{"compound": "Mg-substituted polar orthorhombic ZrO₂ with Mg on 6.25% of cation sites and 3.12% of the O sites vacant to compensate it", "system": "stress-free, one quasi-random Zr30Mg2O62 cell", "method": "r2SCAN+rVV10", "Z*(Mg), mean [e]": 2.29, "Z*(Zr), mean [e]": 5.30, "Z*(O), mean [e]": -2.64}
{"compound": "tetragonal (P42/nmc) Hf₀.₅Zr₀.₅O₂:Mg with Mg at a cation-site fraction of 3.12% and compensating V_O at an O-site fraction of 1.56%", "system": "clamped to the polar phase's (111) plane at +3% biaxial strain, in its own lowest orientation, one quasi-random Zr16Hf15MgO63 cell", "method": "r2SCAN+rVV10", "remark": "the tetragonal cell is distorted, and is tetragonal only on average", "Z*(Mg), mean [e]": 2.25, "Z*(Hf), mean [e]": 5.18, "Z*(Zr), mean [e]": 5.29, "Z*(O), mean [e]": -2.61}
{"compound": "tetragonal (P42/nmc) ZrO₂:Mg with Mg at a cation-site fraction of 3.12% and compensating V_O at an O-site fraction of 1.56%", "system": "clamped to the polar phase's (001) plane at -2% biaxial strain, in its own lowest orientation, one quasi-random Zr31MgO63 cell", "method": "r2SCAN+rVV10", "Z*(Mg), mean [e]": 2.33, "Z*(Zr), mean [e]": 5.43, "Z*(O), mean [e]": -2.71}